{"formula": "Sn3Se4", "sg": "Pbam", "xc": "PET-MAD-S 1.6 (machine-learned potential)", "remark": "doubtful: it relaxed to a cell whose proportions differ from the given one's by over 8%; without LO-TO splitting", "highest zone-center phonon [cm⁻¹]": 210}
{"formula": "KCd2InSe4", "sg": "I-42m", "case": "(001)-plane biaxial strain: +3%", "xc": "MACE-MPA-0 (machine-learned potential)", "remark": "doubtful: it relaxed to a cell whose proportions differ from the given one's by over 8%", "lowest optical phonon at the zone centre (negative if imaginary) [cm⁻¹]": 39.24}
{"formula": "Pd2AgAl", "sg": "P4/mmm", "xc": "DFT-HSE06", "volume [Å³ per atom]": 15.2}
{"formula": "V6MoW3", "sg": "Amm2", "xc": "DFT-r2SCAN", "density [g/cm³]": 11.16, "mean distance to the nearest neighbour [Å]": 2.632, "lattice constant a [Å]": 4.323, "lattice constant b [Å]": 4.334, "lattice constant c [Å]": 15.13, "mean distance from W to its 8 nearest neighbours [Å]": 2.644}
{"formula": "Mg4SSe2Te", "sg": "P-4m2", "xc": "EV93", "mean electronic relative permittivity": 4.383, "long-wavelength refractive index (mean over directions)": 2.094, "birefringence (extraordinary less ordinary index)": -0.004}
{"formula": "MgCd3SeTe3", "sg": "Pmm2", "case": "uniaxial strain ε = -2% along [010]", "xc": "optPBE-vdW", "energy relative to the unstrained cell [meV/atom]": 1.722, "uniaxial stress, positive in tension [GPa]": -0.765}
{"formula": "Sr2CdPbS4", "sg": "P2/m", "xc": "mBEEF", "formation energy [eV per atom]": -1.45}
{"formula": "Sc4S3O5", "sg": "Cm", "xc": "DFT-r2SCAN", "remark": "doubtful: the cell and its end members may not have kept one structure", "energy of mixing from ScO2 and ScS2 in the C2/m structure [meV/atom]": 20.56}
{"formula": "FrCsAgGaF6", "sg": "F-43m", "xc": "PET-MAD-S 1.6 (machine-learned potential)", "volume [Å³ per atom]": 17.5}
{"formula": "CdSn2O5", "sg": "Cmcm", "xc": "DFT-HSE06", "calculated band gap [eV]": 2.14}
{"formula": "Nb6ReAl", "sg": "Pm-3", "xc": "DFT-PBEsol", "lowest optical phonon at the zone centre (negative if imaginary) [cm⁻¹]": 120.9, "electron-phonon coupling constant λ": 0.485, "electrons' mean free path at 300 K [nm]": 4.442}
{"formula": "Co2Zn2Si", "sg": "P-3m1", "xc": "MS2", "volume [Å³ per atom]": 12.5}
{"formula": "La2Rh3Au", "sg": "R-3m", "case": "in the La2Rh3Ni lattice", "xc": "DFT-r2SCAN", "resistivity from phonons at 300 K (in the basal plane) [μΩ cm]": 36.86, "resistivity from phonons at 300 K (along c) [μΩ cm]": 35.23, "electron-phonon coupling constant λ": 0.480, "electrons' mean free path at 300 K [nm]": 3.962}
{"formula": "W2IrRu", "sg": "I4/mmm", "xc": "DFT-HSE06", "elastic constant C13 [GPa]": 246.9, "elastic constant C33 [GPa]": 600.0, "elastic constant C44 [GPa]": 216.9, "Poisson's ratio (Hill average)": 0.284, "longitudinal speed of sound in a polycrystal [km/s]": 5.655, "transverse speed of sound in a polycrystal [km/s]": 3.107}
{"formula": "BaCd2AgGe", "sg": "I4mm", "xc": "DFT-r2SCAN", "calculated band gap [eV]": 0.00}
{"formula": "CuPbAsO4", "sg": "P-1", "xc": "DFT-r2SCAN", "lattice constant a [Å]": 4.866, "lattice constant b [Å]": 5.846, "lattice constant c [Å]": 7.995, "density [g/cm³]": 6.335, "mean distance to the nearest neighbour [Å]": 1.811}